Simulation summary

compound & symmetry & functional & result \\
\hline
GaPSe3S & P1 & r²SCAN+rVV10 & gallium 4s occupation number per atom 1.0; Ga 4s-band center vs. VBM (occupied states) -7.36 eV; gallium 4p occupation number per atom 1.7; phosphorus 3p occupation number per atom 2.9; selenium 4p occupation number per atom 4.3; Se 4p-band center vs. VBM (occupied states) -2.38 eV \\
MgK$_{3}$Rb$_{3}$I$_{8}$ & R-3m & r²SCAN+rVV10 & rubidium 4p occupation number per atom 6.0; Rb 4p-band center vs. VBM (occupied states) -9.50 eV; potassium 3p occupation number per atom 6.0; K 3p-band center vs. VBM (occupied states) -12.36 eV; iodine 5p occupation number per atom 5.7; I 5p-band center vs. VBM (occupied states) -0.68 eV \\